Calculated properties

PET-OMat-S (machine-learned potential) run on Nb3TaO8 (space group Cmmm) finished: bulk modulus = 236 GPa
EAM (force field) run on CuNiCo2 (space group I4/mmm) finished: V/N = 11.2 Å³ per atom
SevenNet-0 (machine-learned potential) run on monoclinic CoSb2 (space group P21/c) finished: V/N = 20.5 Å³ per atom
r2SCAN meta-GGA run on ordered Ta0.5Nb0.5N (space group P3m1), at 2.5 GPa finished: a-axis lattice constant = 3.142 Å, unit cell dimension c = 18.14 Å, density ρ = 9.695 g/cm³, average nearest-neighbor distance = 1.967 Å, shortest N nearest-neighbour distance = 1.952 Å, d_max from N to its first coordination shell = 2.109 Å
CHGNet 0.3.0+D3(BJ) (machine-learned potential) run on V4BiLiO12 (space group P-1) finished: bulk modulus = 65 GPa
DFT (PBEsol) run on Co2ZrV2 (space group I4/mmm) finished: lowest zone-centre optic mode frequency (negative when imaginary) = 130.2 cm-1
RPBE run on D022 VAl3 (space group I4/mmm) finished: V/N = 15.1 Å³ per atom
revPBE run on Sn3InAu (space group Cc) finished: V/N = 27.2 Å³ per atom